DFT results

Formula; Symmetry; System; Theory; Remark; Result
monoclinic HfTiSe₂Te₂; Pm; under biaxial strain of +1.5% in the (100) plane; r2SCAN+D3(BJ); -; "electronic density of states near the Fermi level (within about 0.2 eV) 0.277 states/eV per atom; energy relative to the unstrained structure 4.105 meV per atom; average in-plane normal stress (+ tensile, − compressive) 1.667 GPa"
rhombohedral Ta₂V₂C₃; R3m; constrained to the Ta₂Nb₂C₃ lattice; PBEsol; -; electronic density of states near the Fermi level (within about 0.2 eV) 0.603 states/eV per atom
monoclinic SnPt₂S₂Se₄; C2/m; -; LDA; doubtful: it relaxed to a cell whose proportions differ from the given one's by over 8%; electronic density of states near the Fermi level (within about 0.2 eV) 0.115 states/eV per atom
cubic LaAu₄Zn; F-43m; -; N12; -; electronic density of states near the Fermi level (within about 0.2 eV) 0.589 states/eV per atom
trigonal HfZrTiSe₆; P3m1; constrained to the HfZrTiS₆ lattice; LDA; -; electronic density of states near the Fermi level (within about 0.2 eV) 0.235 states/eV per atom
trigonal CsNaMoCl₆; P312; under biaxial strain of +1.2% in the (0001) plane; LDA; -; "electronic density of states near the Fermi level (within about 0.2 eV) 0.828 states/eV per atom; electron spin polarization in an energy window around E_F 100 %; maximum local spin moment 1.819 μB"
tetragonal TaRhRu₂; I-4m2; constrained to the TaRhCu₂ lattice; PBEsol; -; "electronic density of states near the Fermi level (within about 0.2 eV) 0.805 states/eV per atom; Fermi-surface average of v_F 4.681 10⁵ m/s; direction-averaged ω_p 6.339 eV; bare in-plane plasma frequency ω_p,ab 6.332 eV; intraband plasma frequency ω_p (E ∥ c) 6.355 eV; (ρλ)_avg over directions 6.478 10⁻¹⁶ Ω m²"
cubic NiIn₄; Pm-3m; -; HSEsol; -; electronic density of states near the Fermi level (within about 0.2 eV) 0.424 states/eV per atom
orthorhombic RuPt₂NiAl₄; Cmmm; -; HSE06; -; electronic density of states near the Fermi level (within about 0.2 eV) 0.235 states/eV per atom
cubic Co₂LiSn; Fm-3m; -; r2SCAN+SOC; -; electronic density of states near the Fermi level (within about 0.2 eV) 0.493 states/eV per atom
tetragonal La₂PtNiB₂N₂; P-4m2; -; MS0; -; electronic density of states near the Fermi level (within about 0.2 eV) 0.336 states/eV per atom
tetragonal Ti₃Zn₂In; P4/mmm; -; LDA; -; electronic density of states near the Fermi level (within about 0.2 eV) 1.071 states/eV per atom
tetragonal NbCrN; P4/nmm; +2% strain along the [001] axis, no transverse cell relaxation; LDA; -; "electronic density of states near the Fermi level (within about 0.2 eV) 0.366 states/eV per atom; energy relative to the unstrained structure 6.977 meV per atom; σ (uniaxial, tension positive) 10.46 GPa"
cubic ScNbCo₄; F-43m; -; r2SCAN; -; electronic density of states near the Fermi level (within about 0.2 eV) 1.242 states/eV per atom
orthorhombic Nd₂Ni₂Ga; Immm; -; HISS; -; "electronic density of states near the Fermi level (within about 0.2 eV) 0.502 states/eV per atom; electron spin polarization in an energy window around E_F 4.45 %; maximum local spin moment 3.060 μB"
tetragonal Cd₄SnS₅; I4/mmm; -; MS1; -; electronic density of states near the Fermi level (within about 0.2 eV) 0.087 states/eV per atom
La3Au; P4/mmm; -; WC; -; "electronic density of states near the Fermi level (within about 0.2 eV) 1.510 states/eV per atom; Fermi-surface average of v_F 2.877 10⁵ m/s"
Sc3Te2Se; P-3m1; -3% uniaxial strain along [0001]; HSE06; -; "electronic density of states near the Fermi level (within about 0.2 eV) 0.547 states/eV per atom; energy relative to the unstrained structure 4.058 meV per atom; σ (uniaxial, tension positive) -1.920 GPa"
rock-salt InP; Fm-3m; -0.5% biaxial strain in the (110) plane; PBEsol; -; "electronic density of states near the Fermi level (within about 0.2 eV) 0.526 states/eV per atom; Fermi-surface average of v_F 7.509 10⁵ m/s; energy relative to the unstrained structure 0.513 meV per atom; average in-plane normal stress (+ tensile, − compressive) -0.815 GPa"
tetragonal VTaMoRu; P4mm; -; LDA; -; "electronic density of states near the Fermi level (within about 0.2 eV) 0.476 states/eV per atom; Fermi-surface average of v_F 3.638 10⁵ m/s"
tetragonal CaPtFeSi₂; I-4m2; -; optPBE-vdW; -; electronic density of states near the Fermi level (within about 0.2 eV) 0.434 states/eV per atom
V2Ag; Fmmm; -; vdW-DF2; -; "electronic density of states near the Fermi level (within about 0.2 eV) 0.923 states/eV per atom; Fermi-surface average of v_F 2.887 10⁵ m/s; direction-averaged ω_p 4.544 eV; (ρλ)_avg over directions 9.731 10⁻¹⁶ Ω m²"
tetragonal BaMgRh₂N₂; P4/mmm; constrained to the CaMgRh₂N₂ lattice; SG4; -; electronic density of states near the Fermi level (within about 0.2 eV) 0.678 states/eV per atom
tetragonal LaAuIn₅; P4/mmm; -; vdW-DF3-opt1; -; electronic density of states near the Fermi level (within about 0.2 eV) 0.451 states/eV per atom